First-principles data

## La6PtZn5 in C2/m, neutral Pt-on-Zn antisite (next to 8 La), 36-atom cell, from the pure elements
r²SCAN results
formation energy: -1.89 eV

## tetragonal Li₅PS in #123, neutral sulfur vacancy (V_S), 56 atoms per supercell, pure elements as reference
vdW-DF3-opt1 results
remark: doubtful: it includes the strain energy of another functional's geometry
formation energy: 4.78 eV

## Zn8SSe7 in P3m1, neutral Zn vacancy (site 3 of 8), 48-atom cell, from the pure elements
PET-OMat-S (machine-learned potential) results
formation energy: 2.88 eV

## orthorhombic La₃Pd in #63, neutral antisite palladium on the lanthanum sublattice (Pd_La) (15-fold site), Pd-rich case, periodic cell with 24 atoms
PBEsol results
formation energy: -0.06 eV